r2SCAN predicts that Tc$_{5}$Ca$_{4}$O$_{20}$ (No. 88) has a theoretical density of 3.61 g/cc, an E$_{hull}$ (compound itself excluded from the hull) of 61 meV/atom, a cohesive energy of the solid of 5.40 eV atom⁻¹ and a density of states at the Fermi level of 0.41 per eV per atom. r2SCAN predicts that Be$_{2}$NiCo$_{3}$Si$_{2}$ (No. 224) has a theoretical density of 6.72 g/cc, an E$_{hull}$ (compound itself excluded from the hull) of 11 meV/atom, a cohesive energy of the solid of 4.96 eV atom⁻¹ and a density of states at the Fermi level of 0.26 per eV per atom. r2SCAN+rVV10 predicts that Sn$_{7}$Mg$_{2}$Te$_{10}$ (No. 123) has a theoretical density of 6.06 g/cc, a cohesive energy of the solid of 3.14 eV atom⁻¹ and a density of states at the Fermi level of 0.372 per eV per atom. r2SCAN gives Cd3BeO4 (P213) (no spin) a theoretical density of 7.17 g/cc and a cohesive energy of the solid of 3.67 eV atom⁻¹. r2SCAN+rVV10 gives SnNa$_{2}$GeP$_{2}$ (No. 26) a theoretical density of 3.57 g/cc, an E$_{hull}$ (compound itself excluded from the hull) of 14 meV/atom and a cohesive energy of the solid of 3.18 eV atom⁻¹. r2SCAN gives K3AlO3 (C2/m) a theoretical density of 2.66 g/cc, an E$_{hull}$ (compound itself excluded from the hull) of -20 meV/atom and a cohesive energy of the solid of 4.27 eV atom⁻¹. r2SCAN predicts that SrO (Pm-3m) has a theoretical density of 5.76 g/cc, an E$_{hull}$ (compound itself excluded from the hull) of 381 meV/atom and a cohesive energy of the solid of 4.91 eV atom⁻¹. As measured, SrO (Fm-3m) has a cohesive energy of 1002 kJ/mol (heats of formation). As measured, SrO (rock-salt, Fm-3m) has a density of 5.1 g/cm³. r2SCAN predicts that BiBa$_{2}$O$_{4}$ (No. 139) has a theoretical density of 7.02 g/cc, an E$_{hull}$ (compound itself excluded from the hull) of 6 meV/atom and a density of states at the Fermi level of 0.11 per eV per atom. r2SCAN gives CoLa$_{5}$S$_{4}$ (No. 87) a theoretical density of 5.62 g/cc, an E$_{hull}$ (compound itself excluded from the hull) of 67 meV/atom, a cohesive energy of the solid of 5.52 eV atom⁻¹ and a density of states at the Fermi level of 0.53 per eV per atom. r2SCAN+D4 predicts that BiSe (bismuth monoselenide) (No. 166) has a theoretical density of 7.98 g/cc, an E$_{hull}$ (compound itself excluded from the hull) of 62 meV/atom and a density of states at the Fermi level of 0.30 per eV per atom. As measured, BiSe (P-3m1) has a density of 7.98 g/cm³. r2SCAN gives Co$_{4}$ScB$_{4}$ (No. 13) a theoretical density of 6.22 g/cc, an E$_{hull}$ (compound itself excluded from the hull) of 15 meV/atom, a cohesive energy of the solid of 5.72 eV atom⁻¹ and a density of states at the Fermi level of 0.25 per eV per atom. r2SCAN gives TiHf$_{2}$ (No. 194) a theoretical density of 10.92 g/cc, an E$_{hull}$ (compound itself excluded from the hull) of 19 meV/atom, a cohesive energy of the solid of 5.83 eV atom⁻¹ and a density of states at the Fermi level of 0.68 per eV per atom. r2SCAN predicts that Ir$_{2}$Ru$_{6}$V (No. 63) has a theoretical density of 14.15 g/cc, an E$_{hull}$ (compound itself excluded from the hull) of 39 meV/atom, a cohesive energy of the solid of 6.45 eV atom⁻¹ and a density of states at the Fermi level of 0.75 per eV per atom. r2SCAN gives Al$_{4}$HfC$_{4}$ (No. 186) a theoretical density of 5.28 g/cc and a cohesive energy of the solid of 6.09 eV atom⁻¹. r2SCAN+rVV10 gives Bi$_{31}$CmO$_{16}$Se$_{32}$ (No. 99) a theoretical density of 8.27 g/cc, an E$_{hull}$ (compound itself excluded from the hull) of 52 meV/atom and a cohesive energy of the solid of 3.48 eV atom⁻¹. r2SCAN predicts that Zr$_{12}$CsSi$_{12}$Te$_{7}$Se$_{5}$I (No. 38) has a theoretical density of 5.62 g/cc, an E$_{hull}$ (compound itself excluded from the hull) of 18 meV/atom, a cohesive energy of the solid of 5.12 eV atom⁻¹ and a density of states at the Fermi level of 0.18 per eV per atom. r2SCAN predicts that In$_{5}$TlW$_{12}$Ta$_{18}$ (No. 59) has a theoretical density of 15.40 g/cc, an E$_{hull}$ (compound itself excluded from the hull) of 18 meV/atom, a cohesive energy of the solid of 7.08 eV atom⁻¹ and a density of states at the Fermi level of 0.77 per eV per atom. r2SCAN+rVV10 gives LiCr4Mo(CO)20(C2HNF2)3(CN)F2 (P1) a theoretical density of 2.14 g/cc, an E$_{hull}$ (compound itself excluded from the hull) of 551 meV/atom and a cohesive energy of the solid of 5.46 eV atom⁻¹. r2SCAN+U predicts that NiTi11O24 (Pmma) has a theoretical density of 4.34 g/cc and an E$_{hull}$ (compound itself excluded from the hull) of 41 meV/atom. r2SCAN gives NaBO$_{2}$ (sodium metaborate) (No. 167) a theoretical density of 2.56 g/cc, an E$_{hull}$ (compound itself excluded from the hull) of -30 meV/atom and a cohesive energy of the solid of 5.66 eV atom⁻¹. Experimentally, it has a density of 2464 kg/m³ (298 K). r2SCAN gives Au$_{2}$Ta$_{9}$ (No. 166) a theoretical density of 17.18 g/cc, an E$_{hull}$ (compound itself excluded from the hull) of 170 meV/atom, a cohesive energy of the solid of 6.99 eV atom⁻¹ and a density of states at the Fermi level of 1.13 per eV per atom. r2SCAN+rVV10 gives SnCd$_{2}$GeN$_{4}$ (No. 121) a theoretical density of 6.95 g/cc, an E$_{hull}$ (compound itself excluded from the hull) of 109 meV/atom and a cohesive energy of the solid of 3.66 eV atom⁻¹. r2SCAN predicts that Al$_{2}$Pt$_{5}$ (No. 72) has a theoretical density of 16.26 g/cc, an E$_{hull}$ (compound itself excluded from the hull) of 95 meV/atom, a cohesive energy of the solid of 5.80 eV atom⁻¹ and a density of states at the Fermi level of 0.44 per eV per atom. r2SCAN predicts that MgTi2N3 (P-3m1) has a theoretical density of 4.65 g/cc, an E$_{hull}$ (compound itself excluded from the hull) of -1 meV/atom, a cohesive energy of the solid of 5.94 eV atom⁻¹ and a density of states at the Fermi level of 0.25 per eV per atom. r2SCAN+rVV10 predicts that YBa$_{2}$RbTe$_{4}$ (No. 65) has a theoretical density of 4.93 g/cc, an E$_{hull}$ (compound itself excluded from the hull) of 26 meV/atom and a cohesive energy of the solid of 4.30 eV atom⁻¹. r2SCAN predicts that PdNi$_{2}$Ta (No. 59) has a theoretical density of 12.81 g/cc, an E$_{hull}$ (compound itself excluded from the hull) of 31 meV/atom, a cohesive energy of the solid of 5.70 eV atom⁻¹ and a density of states at the Fermi level of 0.34 per eV per atom. r2SCAN+rVV10 gives In3Se4 (R-3m) a theoretical density of 6.22 g/cc, an E$_{hull}$ (compound itself excluded from the hull) of 11 meV/atom, a cohesive energy of the solid of 3.34 eV atom⁻¹ and a density of states at the Fermi level of 0.14 per eV per atom. r2SCAN+rVV10 predicts that Li4P2Se6 (C2/m) has a theoretical density of 3.68 g/cc, an E$_{hull}$ (compound itself excluded from the hull) of 25 meV/atom and a cohesive energy of the solid of 3.32 eV atom⁻¹. r2SCAN predicts that Cd$_{2}$Pd$_{4}$TiHfMg$_{2}$ (No. 12) has a theoretical density of 8.84 g/cc, a cohesive energy of the solid of 3.84 eV atom⁻¹ and a density of states at the Fermi level of 0.336 per eV per atom. r2SCAN predicts that Ta$_{2}$TiLu$_{2}$Si$_{4}$ (No. 76) has a theoretical density of 9.40 g/cc, an E$_{hull}$ (compound itself excluded from the hull) of -6 meV/atom, a cohesive energy of the solid of 6.16 eV atom⁻¹ and a density of states at the Fermi level of 0.48 per eV per atom. r2SCAN+D4 gives SbO$_{2}$(OH)·H$_{2}$O (No. 7) a theoretical density of 4.45 g/cc and an E$_{hull}$ (compound itself excluded from the hull) of 17 meV/atom. r2SCAN gives Sn$_{3}$Hf$_{8}$ScB$_{12}$ (No. 164) a theoretical density of 10.33 g/cc, an E$_{hull}$ (compound itself excluded from the hull) of 42 meV/atom, a cohesive energy of the solid of 6.70 eV atom⁻¹ and a density of states at the Fermi level of 0.20 per eV per atom.